First-principles data

CuIn₆Sb₂ (P6̄2m) by r²SCAN+rVV10 (remark: elastically unstable) -> elastic constant C11 57.8 GPa, elastic constant C12 68.1 GPa, elastic constant C13 38.7 GPa, elastic constant C33 59.1 GPa, elastic constant C44 8.9 GPa
IrPtAl₂ (Cmmm) by r2SCAN meta-GGA -> elastic constant C44 110 GPa, elastic constant C55 94.1 GPa, elastic constant C66 110 GPa
M-EuTaO₄ by r2SCAN meta-GGA -> elastic constant C11 264 GPa, elastic constant C12 76.2 GPa, elastic constant C13 130 GPa, elastic constant C22 219 GPa, elastic constant C23 96.4 GPa, elastic constant C33 271 GPa
FeV(PO4)2 (P21/m) by r²SCAN+U -> elastic constant C11 137 GPa, elastic constant C12 8.7 GPa, elastic constant C13 61.0 GPa, elastic constant C22 135 GPa, elastic constant C23 3.5 GPa, elastic constant C33 174 GPa
ScRuRhGa (Pmmm) by r2SCAN meta-GGA -> elastic constant C11 275 GPa, elastic constant C12 148 GPa, elastic constant C13 118 GPa, elastic constant C22 274 GPa, elastic constant C23 145 GPa, elastic constant C33 272 GPa
Na₃CuSnSe₄ (P2₁/c) by r²SCAN+rVV10 -> elastic constant C46 1.3 GPa
Nb₄Mn₃Fe (Pmmm) by r2SCAN meta-GGA -> elastic constant C44 113 GPa, elastic constant C55 70.1 GPa, elastic constant C66 70.7 GPa
LaRhZnSi2 (I-4m2) by r2SCAN meta-GGA -> elastic constant C11 194 GPa, elastic constant C12 76.8 GPa, elastic constant C13 92.9 GPa, elastic constant C33 184 GPa, elastic constant C44 78.3 GPa, elastic constant C66 57.9 GPa
CoIrTe₄ (P2/m) by r²SCAN+rVV10 -> elastic constant C46 10.7 GPa
YB (Pnma) by r2SCAN meta-GGA -> elastic constant C44 32.1 GPa, elastic constant C55 59.9 GPa, elastic constant C66 43.7 GPa
RhGeO4 (I41md) by r2SCAN meta-GGA -> elastic constant C11 516 GPa, elastic constant C12 47.0 GPa, elastic constant C13 167 GPa, elastic constant C33 559 GPa, elastic constant C44 136 GPa, elastic constant C66 42.8 GPa
CrP2O6 (C2/c) by r²SCAN+U -> elastic constant C44 72.9 GPa, elastic constant C55 20.2 GPa, elastic constant C66 22.3 GPa, elastic constant C15 -1.1 GPa, elastic constant C25 -10.3 GPa, elastic constant C35 -16.7 GPa
Ta₂RuAu (I4/mmm) by r2SCAN meta-GGA -> elastic constant C11 281 GPa, elastic constant C12 268 GPa, elastic constant C13 173 GPa, elastic constant C33 410 GPa, elastic constant C44 129 GPa, elastic constant C66 143 GPa
Ag₄Bi₃InS₈ (R3̄m) by r2SCAN meta-GGA -> elastic constant C11 107 GPa, elastic constant C12 51.2 GPa, elastic constant C13 51.7 GPa, elastic constant C33 87.9 GPa, elastic constant C44 6.1 GPa, elastic constant C14 1.5 GPa
La₂Ir₄Ga₃Al (P4̄m2) by r2SCAN meta-GGA -> elastic constant C11 210 GPa, elastic constant C12 95.7 GPa, elastic constant C13 118 GPa, elastic constant C33 205 GPa, elastic constant C44 40.0 GPa, elastic constant C66 40.3 GPa
ZrGaSi (Cmcm) by r2SCAN meta-GGA -> elastic constant C11 214 GPa, elastic constant C12 67.4 GPa, elastic constant C13 113 GPa, elastic constant C22 165 GPa, elastic constant C23 62.8 GPa, elastic constant C33 230 GPa